crystal & symmetry & system & theory & remark & result \\
\hline
InP & F-43m, cubic & ordered alloy formed by replacing 1 out of every 4 In atoms with Ga, charge-neutral In$_3$GaP$_4$ cell with P-43m symmetry, sheared on the (111) plane in the [11-2] direction, remaining stresses relaxed to zero & DFT (r2SCAN) & - & volumetric strain at a shear strain of 1.4% 0.0 %; volumetric strain at a shear strain of 3.5% -0.1 %; volumetric strain at a shear strain of 7% -0.2 %; volumetric strain at a shear strain of 10.5% -0.3 %; volumetric strain at a shear strain of 14% -0.6 %; volumetric strain at a shear strain of 17.5% -0.9 % \\
amorphous InGaZnO4 of low density (5.53 g/cm³) & - & 12 O atoms (those within 4 Å of the defect) at an O vacancy (charge 0; the missing O was bonded to 3 In and 1 Ga; nearest metals In at 2.2 Å, Ga at 2.2 Å, In at 2.4 Å, In at 2.8 Å and In at 3.0 Å) & DFT (r2SCAN) & not checked against measurements; a learned potential made the glass & average O 1s XPS binding-energy shift (initial-state approximation, referenced to the same atoms without the defect) 0.31 eV \\
otherwise H-covered Si(110) & - & reaction Br* + H* → HBr(g) (recombinative desorption) at two bonded surface atoms (Ge-Br and Ge-H), 1.25 nm² cell & r2SCAN+rVV10 & - & TS distance between the Br and H atoms that become bonded 1.49 angstrom; transition-state interatomic distance of the Ge–H bond broken in the reaction 2.32 angstrom; transition-state interatomic distance of the Ge–Br bond broken in the reaction 2.88 angstrom; lower bound on ν‡ (imaginary mode, absolute value) 55 cm^-1 \\
gas-phase reaction ZnCl(NEtMe) → ZnCl + NEtMe & - & - & a collision-limit estimate on ωB97M-V//PBE0-D3(BJ) & not checked against measurements & common logarithm of an upper bound on the high-pressure-limit rate constant in s⁻¹ at 200 °C -12.5; common logarithm of an upper bound on the high-pressure-limit rate constant in s⁻¹ at 300 °C -7.0; common logarithm of an upper bound on the high-pressure-limit rate constant in s⁻¹ at 400 °C -3.2 \\
surface-hydroxylated alpha-Al$_2$O$_3$(0001) with bridged OH groups at an areal density of 15.3 nm⁻² & - & ordered monolayer of the aminosilane C12H29NSi (O-H* + R-SiMe2(NMe2) → O-SiMe2R* + HNMe2, R = octyl), 2.04 × 10¹⁴ molecules/cm², 2 per cell & optB88-vdW on rev-vdW-DF2 geometries & not checked against measurements & monolayer formation energy per molecule from the uncoated substrate and the vapor (negative values favorable) -1.11 eV \\
TiCl$_4$(ads) on a-HfO$_2$, OH site density 6.7 /nm² & - & adsorbed as the whole molecule, 0.84 per square nanometre & HSE06-D3//r2SCAN+rVV10 & not checked against measurements; one small patch, and a learned potential made the glass; a bond of the surface opens & adsorption energy, negative when adsorption is favourable -2.45 eV \\
the gas-phase dissociative electron attachment e⁻ + MoF5(NH2) → MoF5⁻ + NH2 & - & - & CCSD(T)//ωB97X-D3(BJ) & not checked against measurements; some of this molecule's thresholds have a large triples correction & 0 K thermochemical threshold energy -1.08 eV \\
the reaction SiH2SiH2* → 2 SiH2* on Si-terminated IrSi(011) (axes b < a < c) & - & - & harmonic transition-state theory on optB88-vdW//rev-vdW-DF2 & the same calculation in rev-vdW-DF2 missed its lab check on barriers; an adsorbate has partly split; a pose with a barely broken bond is lower & 200 °C forward rate constant, log10(k/s⁻¹) 7.0; 300 °C forward rate constant, log10(k/s⁻¹) 8.0; 400 °C forward rate constant, log10(k/s⁻¹) 8.7 \\
α-cristobalite SiO2(101) with 4.9 F per nm² & - & recoil ejection of O from the surface, kick 50° from the outward normal at a random open azimuth to the O atom, which has 2 O-Si bonds to the surface and lies 1.42 Å below the highest atom, 1.63 nm² cell at 0 K & r2SCAN molecular dynamics & not checked against measurements; it probably has to squeeze past another atom; from the kinematics of one elastic head-on hit from behind, so not a sputtering threshold & minimum He projectile energy E$_{min}$ for the threshold recoil 21.4 eV; minimum Ne projectile energy E$_{min}$ for the threshold recoil 13.9 eV; minimum Ar projectile energy E$_{min}$ for the threshold recoil 16.8 eV; minimum Kr projectile energy E$_{min}$ for the threshold recoil 25.4 eV; minimum Xe projectile energy E$_{min}$ for the threshold recoil 35.3 eV; threshold incident electron energy E$_{th}$ for knock-on ejection 91.6 keV \\
amorphous 1:3:6 indium-gallium-zinc oxide & - & O atom (bonded to 1 In, 1 Ga and 2 Zn; 2.61 Å from the defect) at an O vacancy holding two H (charge +2; as one H on metal and a hydroxyl; the missing O was bonded to 1 Ga and 3 Zn; nearest metals Ga at 1.8 Å, Zn at 2.1 Å, Zn at 2.3 Å, Zn at 2.8 Å and Zn at 3.3 Å) & DFT (r2SCAN) & such values missed their lab check; a learned potential made the glass; the structure isn't a minimum in HSE06; the sign means little, as η is near 1 & C_Q(¹⁷O) -2.74 MHz; asymmetry η$_Q$ of the quadrupole coupling tensor 0.94 \\
amorphous 1:1:4 indium-gallium-zinc oxide & - & Zn atom (bonded to 4 O; 1.97 Å from the defect) at an O vacancy (charge 0; the missing O was bonded to 1 In, 1 Ga and 1 Zn; nearest metals In at 1.9 Å, Zn at 2.0 Å, Ga at 2.0 Å, Zn at 3.2 Å and Zn at 3.3 Å) & DFT (r2SCAN) & such values missed their lab check; a learned potential made the glass; it may ionize in a larger cell & ⁶⁷Zn quadrupole coupling constant (C_Q) 17.2 MHz; asymmetry η$_Q$ of the quadrupole coupling tensor 0.64 \\
free-standing Hf$_{0.5}$Zr$_{0.5}$O$_2$ slab (parent phase: polar orthorhombic Pca21, orientation: (100), cation layers: 6) & - & polar axis along c, alternating Hf and Zr planes, 2 HCl adsorbed per 26 Å² surface cell on each side & r2SCAN+rVV10 & not checked against measurements; sensitive to the arrangement of H & vacuum level offset ΔE$_{vac}$ (positive polar face minus negative polar face) -0.24 eV; Δ(E$_{vac}$ − E$_{VBM}$) relative to the bare film (bulk VBM, mean of the two faces) 0.93 eV \\
Ruddlesden-Popper Sr3Ti2O7 with 1 Pb for Sr in 2 formula units & - & stress-free, space group P1 & r2SCAN+rVV10 & not checked against measurements & O contribution to the valence band maximum 0.64; Pb contribution to the valence band maximum 0.32; CBM Ti fraction 0.95 \\
gas-phase dissociative electron attachment e⁻ + HNMe2 → NHMe + CH3⁻ & - & parent molecule: dimethylamine & B2GP-PLYP-D3(BJ)//ωB97X-D3(BJ) & not checked against measurements & 0 K thermochemical threshold energy 3.39 eV \\
wurtzite AlN & - & N-on-Al antisite defect (N$_{Al}$), spin magnetic moments of 1 and 0 μB in charge states -3 and -4, respectively, metastable in charge state -3 & hybrid DFT (HSE06) & an unsure charge correction; such energies were too low in their lab check & vertical absorption energy for exciting an electron from the defect at charge -4 to the conduction band 2.07 eV; vertical transition energy for radiative hole capture, initial charge state -4 3.53 eV \\
monoclinic ZrO$_2$ & - & F–H complex (F$_{i}$–H$_{i}$), ground-state configuration in each charge state & hybrid DFT (HSE06) & the supercell may bias an open shell's anisotropy; not checked against measurements & (+1/0) charge transition level above the VBM at -1.5% hydrostatic volume change 1.028 eV; (+1/0) charge transition level above the VBM at +1.5% hydrostatic volume change 0.944 eV; defect level E(+1/0) − E$_v$, (001) biaxial strain of -2% 0.899 eV; defect level E(+1/0) − E$_v$, (001) biaxial strain of +2% 1.067 eV; defect level E(+1/0) − E$_v$, uniaxially stressed along [100] to -1% strain 0.987 eV; defect level E(+1/0) − E$_v$, uniaxially stressed along [100] to +1% strain 0.955 eV \\
gas-phase reaction In(NEtMe)3 → In(NEtMe)2 + NEtMe & - & - & a collision-limit estimate on ωB97M-V//PBE0-D3(BJ) & not checked against measurements & common logarithm of an upper bound on the high-pressure-limit rate constant in s⁻¹ at 200 °C -5.4; common logarithm of an upper bound on the high-pressure-limit rate constant in s⁻¹ at 300 °C -0.9; common logarithm of an upper bound on the high-pressure-limit rate constant in s⁻¹ at 400 °C 2.3 \\
C$_{96}$H$_{54}$ model of a-C:H at 36 at% H & - & one CO2 molecule & r2SCAN+rVV10 & not checked against measurements; the glass is a bond-switching model; for the intact gas, which may also react with the glass & insertion energy at the most favorable site (from the gas phase, negative when bound, median across 5 cells) -0.45 eV; ZPE-corrected solution energy at the most stable site (relative to the free gas, negative if bound, median of 5 cells) -0.43 eV \\
Cu4 on S-deficient monolayer MoS$_2$ (freestanding, one S vacancy per 16 top S sites) & - & most stable configuration found, no reaction with the surface & HSE06+D3(BJ)//r2SCAN+rVV10 & the same calculation in r2SCAN+rVV10 missed its lab check; each separated part has a vacancy of its own & island binding energy per atom with respect to well-separated adatoms (> 0 if bound) -0.44 eV; fragmentation energy, N → 2 + 2 atoms, both fragments adsorbed 0.30 eV \\
pristine TiN(100) & - & ordered monolayer of the phosphonic acid C4H11O3P (R-PO(OH)2 → RPO3* + H2, R = butyl) & BEEF-vdW on rev-vdW-DF2 geometries & not checked against measurements; a small difference, which magnifies errors & grafting energy per additional molecule between grafting densities of 3.20 and 3.74 nm⁻² (negative = favourable) 0.4 eV; grafting energy per additional molecule between grafting densities of 3.74 and 4.48 nm⁻² (negative = favourable) -1.9 eV \\
β-Si$_3$N$_4$(0001) with a NH$_2$ coverage of 6.0 nm⁻² and a NH coverage of 6.0 nm⁻² & - & etch step (*N)2(*NH)Si(NH2) + COF2(g) → (*N)2(*NH)SiF + NH2(COF)(g) (COF2 replacing NH2), 1.50 nm² supercell & r2SCAN+rVV10 & not checked against measurements & initial-state adsorption energy E$_{ads}$ (negative values indicate binding) -0.63 eV; net reaction energy including product desorption, relative to the separated reactants -1.66 eV; reaction energy before product desorption, relative to the separated reactants -2.39 eV; E$_{des}$ of the gaseous product 0.73 eV \\
gas-phase dissociation Ru(dmbd) → Ru + dmbd & - & dmbd: 2,3-dimethylbutadiene & PBE0-D3(BJ)//ωB97X-D3(BJ) & not checked against measurements; an atom's spin-orbit lowering may be too small & bond dissociation energy D_0 2.35 eV \\
V_O with 2 added F near the a-HfO$_2$/a-InGa$_3$Zn$_2$O$_8$ interface & - & a-HfO$_2$ side of interface 1, d = 2.0 Å & HISS & one site in one model; shallow levels aren't counted; includes a wider rearrangement of the stack & stable defect charge at E$_F$ − E$_V$ = 0, with E$_V$ that of a-InGa$_3$Zn$_2$O$_8$ 2 e; defect charge state with the Fermi level at the conduction band edge of amorphous InGa$_3$Zn$_2$O$_8$ 0.00 e \\
Cl_S in free-standing monolayer penta-PdS$_2$ & - & - & hybrid DFT (HSE06) & a hybrid suits the metal reservoir poorly; not checked against measurements & formation energy for q = 0, chemical potentials from Cl$_2$ gas and α-S 0.74 eV \\